Task: estimate the r2SCAN with HSE06 band edges result for Zr-site Gd (Gd$_{Zr}$) in ordered Hf$_{0.5}$Zr$_{0.5}$O$_2$ (No. 65) (growth conditions chosen to minimise the dopant's formation energy, chemical potentials of -7.92 eV (Gd) and -9.04 eV (Zr) referenced to the elements) (remark: the host itself is unstable; the chemical potentials are unsure; the guest's 4f shell is frozen; not checked against measurements).
Answer: E$_{form}$ at the VBM (q = +1) 2.20 eV

Task: estimate the r2SCAN result for an H atom in an interstitial position near the boundary between orthorhombic HfO$_2$(100) and amorphous SiO$_2$ (1.0 Å into the amorphous SiO2 from interface 2, bonded to 1 O at charge +1, bonded to 1 Hf + 1 Si at charge -1, Fermi level at the VBM of orthorhombic HfO2, against H2 molecules) (remark: one site in one model; not checked against measurements).
Answer: defect formation energy in charge state +1 -3.59 eV and defect formation energy in charge state -1 3.80 eV